{"compound": "wurtzite aluminum nitride", "system": "Pt dopant on an Al site, charge 0, spin 3/2, about C3v symmetry, nucleus: Pt with 4 N at 2.09 to 2.10 Å, part of the defect and with the most spin", "method": "r2SCAN on HSE06 geometries", "remark": "transition-metal guests' couplings missed their lab check; much of the isotropic part may be the PAW potential's error; the orbital term is left out, and may be large; in a test radical the isotropic part was over 25% off the all-electron value", "isotropic ¹⁹⁵Pt hyperfine coupling a [MHz]": -677}